Crystal  Space group  Method  Bulk modulus [GPa]
WC-type ZrSe  -  PET-OMAD-S (machine-learned potential)  120
Mn2Co3PtNi2  Cmmm  GGA-PBEsol  213
Cu2Ga4S6IBr  P1  PET-OMAD-S (machine-learned potential)  46
Hf2PdP2  P63/mmc  MACE-MPA-0 (machine-learned potential)  182
Mg2Pb2SnS5  R-3m  GGA-PBEsol  65
V2CuGa  P21/m  GGA-PBEsol  163
BaAs3  C2/m  HSE  38
Ca4Zn4AsP3H4  Cm  PET-OMat-S (machine-learned potential)  57
Co3Pd2Ni3  P3m1  EAM (force field)  159
Ta4Co3Ru5Al4  P-43m  PET-OMat-S (machine-learned potential)  215
Cs2ThI6  Fm-3m  PET-MAD-S 1.6 (machine-learned potential)  9
Li2CuAs  Cmcm  r²SCAN  43
Ba2SrCaTe4  P2/m  PET-OMat-S (machine-learned potential)  30
ordered Ta7Mo0.5W0.5  Cmmm  SevenNet-l3i5 (machine-learned potential)  203
Sc3AsSeS  Imm2  r²SCAN  93
Pd3AsSe  C2/m  r²SCAN  94
MgTl2Cl4  C2/m  PET-MAD-S 1.6 (machine-learned potential)  19
Na4In4AsP3  P1  r²SCAN  34
Pd7Ag6  R-3m  EAM (force field)  138
NbPtS3Te  Pm  rVV10  49
CsTiTe2  C2/c  HSE  11
SrNiSi2  R-3m  MACE-MPA-0 (machine-learned potential)  83
LaAgSi  Cmcm  PET-OMAD-S (machine-learned potential)  78
AgInSe2O8  C2/m  GGA-PBEsol  38
ordered MgAs0.5P3.5  P1  PET-OMat-S (machine-learned potential)  53
tantala (Ta2O5)  C2/m  GGA-PBEsol  67
In5PAs3Sb  Imm2  PET-OMat-S (machine-learned potential)  47
Pt7ZnSi2  I4/mmm  GGA-PBEsol  234
CoPt2Ni2  R3m  EAM (force field)  188
ordered Al0.25In0.75N  Amm2  r²SCAN  142
Sr2AgZn  Amm2  GGA-PBEsol  29
In3GaAl4Sb8  Pm  MACE-MPA-0 (machine-learned potential)  46